Compound & Symmetry & System & Method & Result \\
\hline
2H-gallium phosphide & - & on the lattice of AlP & revPBE+D3(BJ) & single-crystal elastic constant C33 201.5 GPa; single-crystal elastic constant C44 39.46 GPa \\
ScGa2AlO6 & R3 & - & GGA-PBE & single-crystal elastic constant C33 297.6 GPa; single-crystal elastic constant C44 79.62 GPa; Poisson's ratio from the Hill-averaged bulk and shear moduli 0.300; speed of sound (longitudinal, polycrystalline) 7.858 km s⁻¹; v$_t$ (polycrystal) 4.197 km s⁻¹; elastic-constant Debye temperature T$_D$ 644.2 K \\
B2SbAs & P-4m2 & - & DFT-LDA & single-crystal elastic constant C33 231.0 GPa; single-crystal elastic constant C44 120.7 GPa; Poisson's ratio from the Hill-averaged bulk and shear moduli 0.163; empirically estimated Vickers hardness 15.55 GPa; speed of sound (longitudinal, polycrystalline) 6.645 km s⁻¹; v$_t$ (polycrystal) 4.217 km s⁻¹ \\
Cu$_3$MgS$_2$Se$_2$ & P3m1, #156 & - & GGA-PBEsol & single-crystal elastic constant C33 124.2 GPa; single-crystal elastic constant C44 11.21 GPa; Poisson's ratio from the Hill-averaged bulk and shear moduli 0.408; speed of sound (longitudinal, polycrystalline) 4.545 km s⁻¹; v$_t$ (polycrystal) 1.794 km s⁻¹; elastic-constant Debye temperature T$_D$ 224.7 K \\
Cu2InScO4 & P-3m1 & - & r2SCAN+D3(BJ) & single-crystal elastic constant C33 383.3 GPa; single-crystal elastic constant C44 18.61 GPa; Poisson's ratio from the Hill-averaged bulk and shear moduli 0.366; speed of sound (longitudinal, polycrystalline) 6.087 km s⁻¹; v$_t$ (polycrystal) 2.800 km s⁻¹; elastic-constant Debye temperature T$_D$ 399.0 K \\
Janus SnSSe & P3m1, #156 & - & PBE+D3(BJ) & single-crystal elastic constant C33 31.48 GPa; single-crystal elastic constant C44 10.88 GPa \\
indium gallium aluminum oxide In$_2$GaAlO$_6$ & P$\bar{6}$m2, #187 & - & GGA-PBE & single-crystal elastic constant C33 274.4 GPa; single-crystal elastic constant C44 97.23 GPa; Poisson's ratio from the Hill-averaged bulk and shear moduli 0.303; speed of sound (longitudinal, polycrystalline) 6.826 km s⁻¹; v$_t$ (polycrystal) 3.630 km s⁻¹; elastic-constant Debye temperature T$_D$ 532.9 K \\
BaCaZr2O6 & P4/mmm & on the lattice of BaSrZr2O6 & GGA-PBEsol & single-crystal elastic constant C33 319.5 GPa; single-crystal elastic constant C44 48.29 GPa; Poisson's ratio from the Hill-averaged bulk and shear moduli 0.289; speed of sound (longitudinal, polycrystalline) 6.994 km s⁻¹; v$_t$ (polycrystal) 3.813 km s⁻¹; elastic-constant Debye temperature T$_D$ 520.7 K \\